{"compound": "trigonal Cd1 Te2 Zn1", "space_group": "P3m1, no. 156", "system": "biaxially strained by +1.5% in the (0001) plane, cell otherwise fixed", "method": "bond-order (force field)", "E_strain [meV/atom]": 4.751, "mean in-plane normal stress in the tension-positive convention [GPa]": 1.549}
{"compound": "triclinic Lu1 Na1 Ni6 O8", "space_group": "P1, no. 1", "method": "DFT-r2SCAN", "net spin moment [Bohr magnetons per atom]": 0.26}
{"compound": "Ruddlesden-Popper Ba3Zr2S7", "space_group": "I4/mmm, no. 139", "method": "DFT-PBEsol", "me* [m_e]": 0.23}
{"compound": "cubic tellurium", "space_group": "Pm-3m, no. 221", "system": "initialized in the R-3m phase", "method": "r2SCAN+D4", "DOS within ~0.2 eV of EF [states/eV per atom]": 0.530, "mean Fermi velocity ⟨vF⟩ [10⁵ m/s]": 16.51, "relative energy E_rel (reference: C2/m structure) [meV/atom]": 0.00}
{"compound": "Ag3Sb", "space_group": "Pmm2", "system": "+4.5% shear strain between [001] and [010]", "method": "SCAN", "DOS within ~0.2 eV of EF [states/eV per atom]": 0.281, "mean Fermi velocity ⟨vF⟩ [10⁵ m/s]": 9.607}
{"compound": "monoclinic Mo7 Ti1", "space_group": "C2/m, no. 12", "system": "uniaxial [001] strain of -1%", "method": "DFT-r2SCAN", "longest center-to-vertex distance in the Mo coordination polyhedron [Å]": 2.758, "avg. transverse strain εT [%]": 0.346}
{"compound": "tetragonal C1 Ge1 Sn2", "space_group": "P-4m2, no. 115", "method": "DFT-r2SCAN", "V/N [Å^3/atom]": 21.9}
{"compound": "tetragonal lithium indate", "space_group": "P41212, no. 92", "method": "DFT-PBEsol", "V/N [Å^3/atom]": 13.5}